{"formula": "WRh", "sg": "Pmma", "xc": "r2SCAN", "ΔEf [eV/atom]": -0.1}
{"formula": "RbLiS", "sg": "P4/nmm", "xc": "PBE", "shear elastic modulus [GPa]": 15, "Young's modulus (Y) [GPa]": 38}
{"formula": "Cu2Mg3Ni2O8", "sg": "C2/m", "xc": "r2SCAN", "mean atomic volume [Å³ per atom]": 10}
{"formula": "OsOF3", "sg": "Cc", "xc": "r2SCAN", "net spin moment [Bohr magnetons per atom]": 0.0}
{"formula": "Co4InO8", "sg": "F-43m", "xc": "r2SCAN+U", "mean atomic volume [Å³ per atom]": 11}
{"formula": "KV2O2F5", "sg": "I4/mmm", "xc": "r2SCAN+rVV10", "mean atomic volume [Å³ per atom]": 12}
{"formula": "NdTaO4", "sg": "Pnma", "xc": "r2SCAN+rVV10", "calculated density [g/cm3]": 8.02}
{"formula": "NdMnNiGe2", "sg": "P42/mmc", "xc": "r2SCAN", "remark": "4f moments left out", "net spin moment [Bohr magnetons per atom]": 0.0}
{"formula": "RbTiBr3", "sg": "P63/mmc", "xc": "r2SCAN", "net spin moment [Bohr magnetons per atom]": 0.0}
{"formula": "Na4Cu2Se3", "sg": "I4/mmm", "xc": "HSE06", "ΔEf [eV/atom]": -0.8}
{"formula": "Li3Mn2NiP3", "sg": "P4/nmm", "xc": "r2SCAN", "site magnetic moment (max.) [μ_B]": 3.78, "Js [T]": 0.00, "magnitude of the spin polarization at the Fermi level [%]": 0.0, "min(E_non-FM) − EFM [meV per magnetic atom]": -562}
{"formula": "Sc5Be3B12", "sg": "P-6m2", "xc": "PBE", "K0 [GPa]": 184}
{"formula": "KBeSb", "sg": "P63/mmc", "case": "start: r²SCAN", "xc": "G₀W₀@r2SCAN", "G0W0-corrected r2SCAN minimum direct band gap [eV]": 2.11, "ΔEg (direct minus fundamental, G0W0 from r²SCAN) [eV]": 0.29}
{"formula": "Cu2AsP3", "sg": "P-1", "xc": "r2SCAN", "net spin moment [Bohr magnetons per atom]": 0.0}
{"formula": "RbSnBr3", "sg": "Pnma", "xc": "r2SCAN+rVV10", "remark": "the crystal is unstable", "energy required to release solid Br [eV/atom]": 1.27}
{"formula": "ZrNbB4", "sg": "P6/mmm", "xc": "derived from the RPA on formation and cohesion (on PBEsol's orbitals)", "RPA heat of formation per unit mass [kJ/g]": 2.327}